Computed values

The band of the rock of CH3 bonded to Pt (6 modes per cell) at the reacting site after the step Pt(MeCp)Me3 → C9H15Pt* + H* (Pt(MeCp)Me3 dissociates at a C-H bond of the ring's methyl) on Ru(0001), with a quarter layer of O in hcp hollows (2×2) (1.0 nm² cell) was studied in r2SCAN+rVV10 (remark: such values missed their lab check in r2SCAN+rVV10; the product may have lower forms), where its harmonic wavenumber (intensity-weighted mean) equals 873 cm-1 and its harmonic wavenumber with D in place of H equals 657 cm-1.
Within PBEsol, the band of the antisymmetric N-C stretch of CH3 bonded to N (mixed with the rock of CH3 bonded to N; the lower in wavenumber of 2 such; one mode per cell) at the reacting site after the step O-H* + SiMe2(NMe2)2 → O-SiMe(NMe2)2* + CH4 on hydroxylated α-cristobalite SiO₂(101) (single silanols, 4.9 OH/nm²) (1.6 nm² surface cell) (remark: such values missed their lab check in r2SCAN+rVV10; the product may have lower forms) is found to have a harmonic wavenumber of 1147 cm-1.
Within r2SCAN, a phosphorus dopant on a nitrogen site neighboring a nitrogen self-interstitial in gallium(III) nitride (charge -1, C1 symmetry, local vibrational mode: the 3rd highest of 3 found about its light atoms, shared by the defect's P and N, in a phonon gap) (remark: its lab check passed, but had no case like this) is found to have a harmonic wavenumber of 389 cm-1 and a harmonic wavenumber (¹⁵N in place of ¹⁴N at the defect's N) of 385 cm-1.
The band of the antisymmetric N-H stretch of weakly hydrogen-bonded NH2 bonded to Si (7 modes per cell) at the reacting site before the step N-H* + HfI4 → N-HfI3* + HI on (0001)-oriented β-Si₃N₄ with 6.0 NH₂ and 6.0 NH surface species per nm² (1.5 nm² surface cell) was studied in r2SCAN+rVV10 (remark: such values missed their lab check in r2SCAN+rVV10), where its harmonic wavenumber (intensity-weighted mean) equals 3600 cm-1 and its harmonic wavenumber with D in place of H equals 2654 cm-1.
Within rev-vdW-DF2, the band of the antisymmetric deformation of CH3 bonded to Si (2 modes per cell) at the reacting site before the step F* + SiMe3* → SiMe3F (earlier: SiMe3F dissociates at its bond to F) on adsorbate-free Mo(110) (1.1 nm² surface cell) (remark: such values missed their lab check in r2SCAN+rVV10) is found to have a harmonic wavenumber (intensity-weighted mean) of 1397 cm-1.
The band of the Hf-O stretch of O bonded to Hf and Mo (mixed with the antisymmetric Hf-N stretch of NH bonded to two Hf and Mo; the higher in wavenumber of 2 such; one mode per cell) at the reacting site after the step N-H* + MoO2Cl2 → N-MoO2Cl* + HCl on aminated monoclinic-phase HfO₂(001) surface with 3.8 nm⁻² bridging NH₂ plus 3.8 nm⁻² bridging OH (1.1 nm² surface cell) was studied in rev-vdW-DF2 (remark: such values missed their lab check in r2SCAN+rVV10; the product may have lower forms; less sure, as it couples to atoms that were held), where its harmonic wavenumber equals 443 cm-1.
Within PBEsol, the band of the Ga-O stretch of OH bonded to Ga and In (one mode per cell) at the reacting site after the step O-MoO2Cl* + H2O → O-MoO2(OH)* + HCl (earlier: MoO2Cl2 binds at O-H and loses Cl as HCl) on amorphous InGaZnO₄ with a surface OH density of 6.9 nm⁻² (1.2 nm² surface cell) (remark: such values missed their lab check in r2SCAN+rVV10; one small patch, and a learned potential made the glass; the product may have lower forms) is found to have a harmonic wavenumber of 517 cm-1.
A silver dopant on a zinc site neighboring a silicon dopant on a zinc site in zinc(II) oxide (charge +2, C1 symmetry, local vibrational mode: the highest of 4, mainly a stretch of O-Si) was studied in HSE06 at r2SCAN's lattice (remark: its lab check passed, but had no case like this), where its harmonic wavenumber equals 906 cm-1.
Within rev-vdW-DF2, the band of the O-H stretch of hydrogen-bonded OH bonded to two Al (the 4th highest in wavenumber of 4 such; one mode per cell) at the reacting site after the step O-H* + (O)2HfCl2* → (O)3HfCl* + HCl (earlier: HfCl4 binds at O-H and loses Cl as HCl, then the grafted group loses Cl as HCl to another O-H) on hydroxylated α-Al₂O₃(0001) (15.3 bridging OH/nm²) (1.4 nm² surface cell) (remark: such values missed their lab check in r2SCAN+rVV10; the product may have lower forms) is found to have a harmonic wavenumber of 3496 cm-1.
An aluminum dopant on a lanthanum site neighboring a nitrogen dopant on an oxygen site in A-type lanthanum(III) oxide (charge +4, at a 4-fold site of O, C1 symmetry, local vibrational mode: the 2nd highest of 6, an asymmetric O-N-O stretch) was studied in PBEsol at r2SCAN's lattice (remark: its lab check passed, but had no case like this), where its harmonic wavenumber equals 949 cm-1.
Within rev-vdW-DF2, the band of the wag of NH2 bonded to Hf and Si (mixed with the C-C stretch of CH3 bonded to C; N-C stretch of CH2 bonded to C and N; one mode per cell) at the reacting site after the step N-H* + Hf(NEtMe)4 → N-Hf(NEtMe)3* + HNEtMe on fully passivated Si(100)-2×1 with one NH₂ on each dimer atom along one side of the row and one H on each along the other (1.2 nm² surface cell) (remark: the product may have lower forms) is found to have a harmonic wavenumber of 860 cm-1.
The band of the N-C stretch of CH2 bonded to C and N (mixed with the N-C stretch of CH3 bonded to N; the higher in wavenumber of 2 such; 3 modes per cell) at the reacting site after the step Si-H* + Hf(NEtMe)4 → Si-Hf(NEtMe)3* + HNEtMe on Si0.5Ge0.5(100)-(2×1), with one H on each dimer atom (1.2 nm² cell) was studied in PBEsol (remark: one random arrangement of the alloy; the product may have lower forms), where its harmonic wavenumber (intensity-weighted mean) equals 1166 cm-1.